Simulation summary

HSE run on C2H6N2S (P-1) finished: calculated energy gap = 5.0 eV
HSE run on Au2 Pd2 Pt1 (C2/m) finished: calculated energy gap = 0.0 eV
r²SCAN run on Co1 Ho1 In5 (P4/mmm) (remark: 4f levels left out) finished: calculated energy gap = 0.0 eV
HSE run on C6H12PON3 (R3m) finished: calculated energy gap = 5.4 eV
r²SCAN run on C3 Sb3 Ti2 Zr4 (C2/c) finished: calculated energy gap = 0.0 eV
HSE run on ordered Cs0.5Rb0.5CaP (P4mm) finished: calculated energy gap = 2.3 eV
HSE run on RaAc2MnS5 (I4/mcm) finished: calculated energy gap = 2.6 eV
HSE run on At3 Cl3 Zr2 (Amm2) finished: calculated energy gap = 0.7 eV
HSE run on Hg1 O2 Pb1 Tl2 (P2_1/m) finished: calculated energy gap = 0.5 eV
HSE run on Ga1 Li1 P2 Se6 (P-31c) finished: calculated energy gap = 1.8 eV
HSE run on Ba2 Cu1 P2 (C2/m) finished: calculated energy gap = 0.3 eV
HSE run on C12H13N3S (P-1) finished: calculated energy gap = 3.6 eV